Computed values

| formula | symmetry | method | result |
|---|---|---|---|
| Ag2GeF8 | C2/m, #12 | r2SCAN+rVV10 | volume 12.8 Å³/atom |
| CoRuIr3 | C2/m, #12 | DFT (r2SCAN) | mean Bader basin volume (Co) 10.0 Å³; mean Bader basin volume (Ru) 12.7 Å³; mean Bader basin volume (Ir) 14.9 Å³ |